Simulation summary

We ran GGA-PBEsol on Ba2YLuAu2Te6 (space group C2/m) and found that its average Y-site bond length (6 nearest neighbors) is 3.090 Å.
We ran r²SCAN+D3(BJ) on YTaS4 (space group P2/m) and found that its average Y-site bond length (6 nearest neighbors) is 2.691 Å.
We ran GGA-PBEsol on LaYO3 (space group P2/c) and found that its average Y-site bond length (6 nearest neighbors) is 2.312 Å.
When Y5S6 (space group C2/m) is calculated with r²SCAN, the average Y-site bond length (6 nearest neighbors) is 2.755 Å.
When Y2SSe2 (space group C2/m) is calculated with r²SCAN, the average Y-site bond length (6 nearest neighbors) is 2.828 Å.
We ran r²SCAN on Y6P3As2Bi (space group C2/m) and found that its average Y-site bond length (6 nearest neighbors) is 2.919 Å.
When Y6As2P3Te (space group C2/m) is calculated with GGA-PBEsol, the average Y-site bond length (6 nearest neighbors) is 2.868 Å.